Calculated properties

Ir₂SnGeSe₈ [P1̄, #2] by optPBE-vdW -> D(E) averaged from about 0.4 eV below to about 0.4 eV above E_F 0.666 states/eV per atom
Ta₁₀ZrV [C2/m, #12] by DFT-PBEsol -> D(E) averaged from about 0.4 eV below to about 0.4 eV above E_F 1.420 states/eV per atom, modulus of rigidity (Hill average) 59.09 GPa, Hill-averaged Young's modulus 160.7 GPa, Γ-point frequency of the computational cell's topmost phonon branch 191.6 1/cm, excess enthalpy over a mechanical mixture of Cmmm Ta₅V and Cmmm Ta₅Zr 17.17 meV per atom, Poisson's ratio (Hill) 0.360
TiGe [Cmcm, #63] by DFT-r2SCAN -> D(E) averaged from about 0.4 eV below to about 0.4 eV above E_F 0.518 states/eV per atom
Y₂SbTe [C2/m, #12] by DFT-r2SCAN -> D(E) averaged from about 0.4 eV below to about 0.4 eV above E_F 0.392 states/eV per atom
Ba₈SbAs₃ [Amm2, #38] by r2SCAN+SOC -> D(E) averaged from about 0.4 eV below to about 0.4 eV above E_F 0.562 states/eV per atom, excess enthalpy over a mechanical mixture of I4/mmm Ba₂As and I4/mmm Ba₂Sb 8.173 meV per atom
Pd2AuZn [Cmmm] by DFT-HSE06 -> D(E) averaged from about 0.4 eV below to about 0.4 eV above E_F 0.195 states/eV per atom
V₃MoW [Cmcm, #63] by WC -> D(E) averaged from about 0.4 eV below to about 0.4 eV above E_F 1.069 states/eV per atom
SrPdMnSi₂ [F222, #22] by HISS -> D(E) averaged from about 0.4 eV below to about 0.4 eV above E_F 0.310 states/eV per atom, spin polarization near the Fermi level 12.57 %, max. atomic spin moment m_s 4.362 μ_B
TiVS₄ [P2/m, #10] by OFR2 -> D(E) averaged from about 0.4 eV below to about 0.4 eV above E_F 0.432 states/eV per atom, spin polarization near the Fermi level 66.41 %, max. atomic spin moment m_s 1.056 μ_B
Sc₂Ge₂Te₇ [C2/m, #12] by DFT-PBEsol -> D(E) averaged from about 0.4 eV below to about 0.4 eV above E_F 0.447 states/eV per atom, modulus of rigidity (Hill average) 10.36 GPa, Hill-averaged Young's modulus 27.65 GPa, Poisson's ratio (Hill) 0.334, speed of sound (longitudinal, polycrystalline) 2.847 km s⁻¹, polycrystalline shear wave velocity 1.421 km s⁻¹
ZrNbMoN3 [P6322] by rSCAN -> D(E) averaged from about 0.4 eV below to about 0.4 eV above E_F 0.303 states/eV per atom
La₂Cr₄SiGe₃C₂ [I4mm, #107] by DFT-r2SCAN -> D(E) averaged from about 0.4 eV below to about 0.4 eV above E_F 0.486 states/eV per atom, spin polarization near the Fermi level 14.37 %, max. atomic spin moment m_s 1.853 μ_B
HfZr₃Ge₄ [Cm, #8] by LAK -> D(E) averaged from about 0.4 eV below to about 0.4 eV above E_F 0.346 states/eV per atom
Ca₂Rh₃Pt₂B₄ [Fmmm, #69] by DFT-PBEsol -> D(E) averaged from about 0.4 eV below to about 0.4 eV above E_F 0.306 states/eV per atom, modulus of rigidity (Hill average) 66.53 GPa, Hill-averaged Young's modulus 176.4 GPa, Poisson's ratio (Hill) 0.326, speed of sound (longitudinal, polycrystalline) 5.347 km s⁻¹, polycrystalline shear wave velocity 2.716 km s⁻¹
SrIrFeGe₂ [F222, #22] by DFT-r2SCAN -> D(E) averaged from about 0.4 eV below to about 0.4 eV above E_F 0.581 states/eV per atom, spin polarization near the Fermi level -14.38 %, Γ-point frequency of the computational cell's topmost phonon branch 241.1 1/cm, max. atomic spin moment m_s 2.782 μ_B
Cu₃Pt [Pm3̄m, #221] by DFT-PBEsol -> D(E) averaged from about 0.4 eV below to about 0.4 eV above E_F 0.486 states/eV per atom, Γ-point frequency of the computational cell's topmost phonon branch 254.9 1/cm
Y3Ru2Ag [P4/mmm] by r2SCAN+SOC -> D(E) averaged from about 0.4 eV below to about 0.4 eV above E_F 0.488 states/eV per atom
HfTi4Se10 [P-3m1] by rVV10 -> D(E) averaged from about 0.4 eV below to about 0.4 eV above E_F 0.383 states/eV per atom
Nb₅VAl₂ [I4/mmm, #139] by HSE03 -> D(E) averaged from about 0.4 eV below to about 0.4 eV above E_F 0.577 states/eV per atom, modulus of rigidity (Hill average) 47.92 GPa, Hill-averaged Young's modulus 131.1 GPa, Γ-point frequency of the computational cell's topmost phonon branch 320.9 1/cm, excess enthalpy over a mechanical mixture of P4/mmm V₃Al and P4/mmm Nb₃Al 22.60 meV per atom, Poisson's ratio (Hill) 0.367
Ba6NaCd2In3 [Immm] by N12 -> D(E) averaged from about 0.4 eV below to about 0.4 eV above E_F 0.829 states/eV per atom
AlSnSeS [Ima2, #46] by DFT-r2SCAN -> D(E) averaged from about 0.4 eV below to about 0.4 eV above E_F 0.292 states/eV per atom, Γ-point frequency of the computational cell's topmost phonon branch 468.5 1/cm, excess enthalpy over a mechanical mixture of I4/mcm AlSnS₂ and I4/mcm AlSnSe₂ -0.457 meV per atom
YMnRuP₂ [I4̄m2, #119] by MS0 -> D(E) averaged from about 0.4 eV below to about 0.4 eV above E_F 0.545 states/eV per atom
Y₄Hf₃ZrAs₄ [C2/m, #12] by MS-PBEl -> D(E) averaged from about 0.4 eV below to about 0.4 eV above E_F 0.819 states/eV per atom
BaMn2As2O [P4/mmm] by DFT-PBEsol -> D(E) averaged from about 0.4 eV below to about 0.4 eV above E_F 0.619 states/eV per atom, modulus of rigidity (Hill average) 30.25 GPa, Hill-averaged Young's modulus 78.64 GPa, max. atomic spin moment m_s 3.022 μ_B, Poisson's ratio (Hill) 0.300, speed of sound (longitudinal, polycrystalline) 4.046 km s⁻¹